Simulation summary

DFT (PBEsol) run on orthorhombic TiW7 in Cmmm, (010) surface plane, 6.7 Å thick film finished: work function φ = 4.9 eV
DFT (PBEsol) run on orthorhombic TiW in Cmmm, (100) surface plane, 7.8 Å thick film finished: nearest-neighbor distance averaged over all atoms = 2.622 Å, z_max − z_min of the slab's atomic positions = 6.170 Å, minimum distance between any two atoms = 2.564 Å
TPSS run on rhombohedral Ga5N2P2As in R3m, substitutional Mg impurity at the Ga site (MgGa) (site 4 of 5), Mg doping level: 20% finished: electronic density of states near the Fermi level (within about 0.4 eV) = 0.147 states/eV per atom
DFT (PBEsol) run on rhombohedral InAlCTe in R3m, neutral vacant In site (VIn), 28-atom supercell finished: net μ_spin per cell = 3 Bohr magnetons, maximum local spin moment = 0.232 Bohr magnetons
DFT (PBE) run on KMo3S3 in P63/m, (0001) surface, 10.9 Å film finished: work function φ = 4.4 eV
DFT (PBEsol) run on trigonal GaAl2N3 in P3m1, neutral vacant N site (VN) (next to 4 Al), 24-atom supercell finished: average outward displacement of the defect's nearest neighbors = -0.017 Å, maximum host-atom displacement = 0.058 Å
r2SCAN meta-GGA run on tetragonal RuNiSi4 in P4/mmm, (101) surface plane, 6.4 Å thick film finished: nearest-neighbor distance averaged over all atoms = 2.303 Å, z_max − z_min of the slab's atomic positions = 4.466 Å, minimum distance between any two atoms = 2.243 Å
HSE03 run on rhombohedral ordered In0.2Ga0.6Al0.2P in R3m finished: computed largest eigenvalue gap in the neighborhood of the Fermi level = 1.843 eV, computed E_LUMO − E_HOMO = 1.843 eV
HSE06@PBE run on LuF3 in P-3m1, (11-20) surface, 7.7 Å film finished: computed Eg (direct) = 9.383 eV
DFT (PBE) run on L12 CuAu3 (remark: doubtful) finished: electronic density of states near the Fermi level (within about 0.2 eV) = 0.237 states/eV per atom
RPBE run on trigonal Ge2Si in P3m1 finished: computed E_LUMO − E_HOMO = 0.077 eV
DFT (PBEsol) run on In2PSb in R3m, Cd substituting for In (next to 1 P and 3 Sb), 1 in 14 finished: lattice parameter along the a axis = 4.342 Å, unit-cell edge length c = 21.79 Å, average distance from the impurity site to the 4 nearest atoms = 2.678 Å, lattice volume change on a per-atom basis = -0.702 %